Simulation summary

| compound | space group | system | theory | E_f [eV] |
|---|---|---|---|---|
| orthorhombic In2AlN2As | Imm2 | neutral F interstitial (F_{i}), pure-element reservoirs, 30-atom supercell | DFT (PBEsol) | -2.54 |